{"compound": "BaNiPF", "space_group": "P4/nmm", "system": "+1.6% biaxial strain in the (001) plane", "method": "BEEF-vdW", "average DOS within approximately ±0.2 eV of the Fermi level [states/eV per atom]": 0.423, "elastic strain energy [meV atom⁻¹]": 2.168, "average in-plane stress (tensile positive) [GPa]": 1.522}